First-principles data

low-cristobalite SiO2(101) (single-silanol coverage: 4.9 nm⁻²), band of the O-H stretch of weakly hydrogen-bonded OH bonded to Si (the higher in wavenumber of 2 such; 2 modes per cell) at the reacting site before the step O-H* + RuCp2 → O-Ru(C5H5)* + CpH, cell area 1.6 nm²; r²SCAN+rVV10; mean internuclear distance r of the bonds taking part in the stretch 0.964 angstrom; k∥ (Cartesian, interatomic, along the bond) 48.9 eV/Å²; dHB(H···O) 2.55 angstrom